Simulation summary

| formula | case | method | remark | d_min(Ir-Ir) from the antisite atom [Å] | shortest Ir-Al bond length at the antisite atom [Å] | shortest Ir-O bond length at the antisite atom [Å] | QTAIM charge of the Ir antisite atom [e] | Ir antisite Hirshfeld magnetic moment [Bohr magnetons] | volume of the Voronoi cell centered on the antisite Ir atom [Å³] |
|---|---|---|---|---|---|---|---|---|---|
| Ir substituting for Al at the metastable form of the coincidence interface of IrAl(110) with O-terminated α-quartz SiO2(0001) | ground-state site, one antisite per 1.27 nm² of interface, 10:6 surface-cell match, rotation angle 0°, SiO2 under 1.4% and -0.6% in-plane strain | r²SCAN | an idealized interface, with no sites tried inside the SiO2; the partner has distorted; the clean interface may be only metastable; the host has moments that may be an artifact | 2.59 | 2.59 | 3.48 | -0.39 | 0.35 | 17.5 |